Calculated properties

[B3LYP] Cd3SeTe2 in C222, no. 21, point defect As_{Te} (site 2 of 3), 12.5% As: theoretical E_LUMO − E_HOMO = 0.000 eV
[GGA-PBEsol] As4Hf2Pd4Ti in P1, no. 1, point defect Sc_{Hf} (15-fold site), 1 in 6: theoretical E_LUMO − E_HOMO = 0.000 eV
[HISS] trivanadium heptoxide in Pmmn, no. 59, point defect v_{V}[0] (7-fold site), 40-atom cell: theoretical E_LUMO − E_HOMO = 1.877 eV, total spin magnetic moment of the cell = 1 μ_B, largest atomic spin magnetic moment = 0.890 μ_B
[r²SCAN] ordered InP0.5Sb0.5 in Pm, no. 6, point defect Cd_{In} (site 4 of 6), 1 in 12: theoretical E_LUMO − E_HOMO = 0.000 eV
[GGA-PBEsol] ordered Sn0.5Ge0.5Se in Cm, no. 8, point defect Ge_{Se}[0] (site 1 of 8), 48-atom cell: theoretical E_LUMO − E_HOMO = 0.000 eV
[GGA-PBEsol] As4HfNi2Pd2TiZr in Pm, no. 6, point defect C_{As} (8-fold site), 1 in 16: theoretical E_LUMO − E_HOMO = 0.000 eV
[DD-r²SCANH] Br2IK in R-3m, no. 166, point defect Se_{Br}, 1 in 14: theoretical E_LUMO − E_HOMO = 2.810 eV, total spin magnetic moment of the cell = 1 μ_B, largest atomic spin magnetic moment = 0.463 μ_B
[GGA-PBEsol] In4As3Sb in P1, Sn substituting for Sb, 1 in 4: theoretical E_LUMO − E_HOMO = 0.000 eV
[HSE] SrZnBiSb in C2/m, neutral Sr vacancy, 32-atom cell: theoretical E_LUMO − E_HOMO = 0.000 eV
[GGA-PBEsol] ordered In0.6Ga0.4P0.4Sb0.6 in C2, no. 5, point defect V_{Ga}[0], 30-atom cell: theoretical E_LUMO − E_HOMO = 0.000 eV
[HSE] Ge2Ni4Si2Ti3 in C2/m, no. 12: theoretical E_LUMO − E_HOMO = 0.000 eV
[HISS] Ge3Si5Sn4 in Pm, no. 6: theoretical E_LUMO − E_HOMO = 0.032 eV
[r²SCAN] CGe2Si9 in Cm, no. 8, point defect Ge_{i}[0], 36-atom cell: theoretical E_LUMO − E_HOMO = 0.137 eV
[HSEsol] F2Ra2Te in I4/mmm, no. 139, point defect As_{Te}, 1 in 5 (remark: doubtful: the cell's symmetry or starting geometry may have kept it from a lower structure): theoretical E_LUMO − E_HOMO = 0.000 eV
[LDA] In7GaAs5Sb3 in Pm, Se substituting for As (site 4 of 5), 1 in 10: theoretical E_LUMO − E_HOMO = 0.000 eV
[vdW-DF2] In3P2Sb in P3m1, no. 156, point defect P_{i}[0], 48-atom cell (remark: doubtful: the moment doesn't fit the electron count, so bands are partly filled on this k-mesh): theoretical E_LUMO − E_HOMO = 0.000 eV
[r²SCAN+D3(BJ)] ordered Zr0.5Ti0.5S2 in C2/m, no. 12, point defect As_{S} (next to 2 Ti and 1 Zr), 1 in 24: theoretical E_LUMO − E_HOMO = 0.000 eV
[HSE] AsCoO4 in Pnc2, no. 30, point defect Ge_{As}, 1 in 4: theoretical E_LUMO − E_HOMO = 1.523 eV, total spin magnetic moment of the cell = 1 μ_B, largest atomic spin magnetic moment = 0.787 μ_B
[r²SCAN+D4] strontium pyroantimonate in Imma, no. 74, point defect V_{Sb}[0] (site 1 of 2), 44-atom cell: theoretical E_LUMO − E_HOMO = 0.178 eV
[r²SCAN+rVV10] zinc telluride in P6422, no. 181, point defect Re_{Zn}, 1 in 12: theoretical E_LUMO − E_HOMO = 0.000 eV
[optB86b-vdW] PbSe2Sr in P4/mmm, no. 123, point defect In_{Pb}, 1 in 8: theoretical E_LUMO − E_HOMO = 0.000 eV
[r²SCAN] tetragonal indium monotelluride in I4/mcm, no. 140, vanadium on the In site (4-fold site), 1 in 16: theoretical E_LUMO − E_HOMO = 0.000 eV
[LDA] ordered In0.375Ga0.625As in R3m, no. 160, point defect V_{As}[0] (site 3 of 8), 48-atom cell: theoretical E_LUMO − E_HOMO = 0.000 eV
[MS-B86bl] Bi3S2Te in P-3m1, no. 164: theoretical E_LUMO − E_HOMO = 0.000 eV
[HSE] Nb2AsP in C2, C substituting for P (site 2 of 2), 1 in 9: theoretical E_LUMO − E_HOMO = 0.000 eV
[LDA] lithium nitrate in C2/c, no. 15, point defect Cl_{O}, 1 in 18: theoretical E_LUMO − E_HOMO = 0.688 eV
[LDA] pyrite-type lead dioxide in Pa-3, no. 205, point defect Ge_{Pb}, 6.25% Ge: theoretical E_LUMO − E_HOMO = 0.000 eV
[SCAN] ordered W0.5Mo0.5S0.75Te1.25 in P3m1, no. 156, point defect Nb_{W} (next to 6 Te), 25% Nb (remark: doubtful: the moment doesn't fit the electron count, so bands are partly filled on this k-mesh): theoretical E_LUMO − E_HOMO = 0.000 eV
[r²SCAN] InNTi3 in R-3m, no. 166: theoretical E_LUMO − E_HOMO = 0.000 eV
[GGA-PBEsol] Sn4GeTe5 in C2/m, neutral Li interstitial, 30-atom cell: theoretical E_LUMO − E_HOMO = 0.000 eV
[SG4] BaBi2CaZn in Cmc21, no. 36, point defect Ge_{Bi} (8-fold site), 1 in 12: theoretical E_LUMO − E_HOMO = 0.000 eV
[BEEF-vdW] stannite-type Cu2SiTe4Zn, point defect Au_{Si}, 1 in 4: theoretical E_LUMO − E_HOMO = 0.000 eV